Q: What does r2SCAN give for ZrCo7 (space group Fm-3m, #225) (at the lattice parameters of ZrIr7)?
A: The electronic density of states near the Fermi level (within about 0.2 eV) is 0.449 states/eV per atom, the degree of spin polarisation around E_F is 22.69 %, the G_VRH is 35.89 GPa, the Hill-averaged Young's modulus is 88.12 GPa, the second-order elastic constant C11 is 80.87 GPa and the second-order elastic constant C12 is 40.47 GPa.